When Fe migration by the interstitial mechanism in HfN (Fm-3m) is calculated with DFT-r2SCAN, the Bader charge of Fe (at the transition state) is -0.34 e, the magnetic moment of Fe (at the transition state) is 0 μB, the relaxation volume (at the transition state) is 17.8 Å³, the shortest Fe-N distance (at the transition state) is 1.88 Å and the shortest Fe-Hf distance (at the transition state) is 2.07 Å.
We ran DFT-r2SCAN on the point defect Fe_W in ditungsten carbide (W2C) (P-31m, no. 162) and found that its Bader charge of Fe is 0.69 e, its magnetic moment of Fe is 2.76 μB, its relaxation volume is -2.2 Å³ and its shortest Fe-C distance is 2.05 Å.
When the point defect Fe_Pt in platinum dialuminide (PtAl2) (Fm-3m, no. 225) is calculated with DFT-r2SCAN, the Bader charge of Fe is -3.45 e, the magnetic moment of Fe is 1.94 μB, the relaxation volume is -3.0 Å³ and the shortest Fe-Al distance is 2.49 Å.
When vacancy-mediated migration of iron in titanium silicon carbide (Ti3SiC2) (P63/mmc, no. 194) (on Si's site, paired with a vacancy of Si) is calculated with DFT-r2SCAN, the Bader charge of Fe (at the transition state) is -0.53 e, the magnetic moment of Fe (at the transition state) is 2.78 μB, the relaxation volume (at the transition state) is 3.9 Å³, the shortest Fe-Ti distance (at the transition state) is 2.67 Å and the shortest Fe-Si distance (at the transition state) is 2.82 Å.
We ran DFT-r2SCAN on the point defect Fe_Ta in tantalum diboride (TaB2) (P6/mmm, no. 191) and found that its Bader charge of Fe is 0.52 e, its magnetic moment of Fe is 1.70 μB, its relaxation volume is -1.0 Å³ and its shortest Fe-B distance is 2.07 Å.